DFT results

r2SCAN run on tetragonal strontium hafnate, point defect Co_Hf, substituted fraction x = 1/6 finished: cell length a = 5.650 Å, lattice parameter c = 8.168 Å, mean distance between the dopant and its 6 nearest neighbours = 1.917 Å, change in average atomic volume = -4.031 %
HSE06 run on calcium peroxide (CaO2), (001)-oriented film, ≈14-Å-thick layer finished: CBM depth below vacuum = 0.96 eV
r2SCAN run on HfTi2Zn3 (space group P4/mmm), point defect Hf_Ti^0, 24-site supercell finished: average nearest-neighbor outward relaxation at the defect site = 0.039 Å, maximum host-atom displacement = 0.076 Å
PBEsol run on (110) La2AsSe surface (space group P4/mmm), 12.1 Å thick film finished: surface energy γ = 0.61 J/m²
PBEsol run on ScTi2Al4 (space group I4/mmm), point defect V_Ti^0, 28-atom host supercell, chemical potentials taken from the elemental phases finished: E_form = 2.42 eV
HSE06 run on PtIn2, (101)-oriented film, roughly 11 Å in thickness, outermost In sites occupied by Al finished: workfunction = 4.45 eV
r2SCAN run on Cr4Al5 (space group I4/mmm) finished: total magnetic moment per atom = 1.29 Bohr magnetons per atom
HSE06 run on Sc2InN3 (space group Cmcm), point defect Sn_In, dopant: Sn, 12.5% finished: calculated largest gap near E_F = 1.729 eV, calculated electronic gap between occupied and empty levels = 0.000 eV
HSE06 run on RbBr2Cl (space group Cm), (010) surface, 7.7 Å film finished: CBM depth below vacuum = 3.52 eV
rVV10 run on (10-10) Ca3IrAl3Si2 surface (space group P-62m), 11.8 Å thick film finished: density of states N(E) averaged over approximately E_F ± 0.2 eV = 0.612 states/eV per atom
PBEsol run on AuSn2Sb (space group R-3m), point defect H_i^0, 28-atom host supercell, chemical potentials taken from the elemental phases finished: E_form = 0.72 eV
LDA run on Nb2Co2In (space group P4/mbm), (100) surface, 7.0 Å film finished: workfunction = 4.33 eV
r2SCAN run on (010) Co4Al5Si surface (space group C2/m), 7.9 Å thick film finished: ⟨d_NN⟩ = 2.347 Å, film thickness (nucleus to nucleus) = 6.069 Å, shortest interatomic distance = 2.240 Å
r2SCAN run on MgHf5Ir6 (space group C2/m), point defect Fe_Ir (next to 6 Hf, 4 Ir and 2 Mg), substituted fraction x = 1/12 finished: ΔE_sub = 1.83 eV
PBEsol run on D019 Ti3Sn (space group P63/mmc), point defect Li_Sn, substituted fraction x = 1/6 finished: ΔE_sub = 2.54 eV
mBEEF run on HfNbZn2 (space group P4/mmm), point defect V_Zn^0, 32-site supercell finished: density of states N(E) averaged over approximately E_F ± 0.4 eV = 0.665 states/eV per atom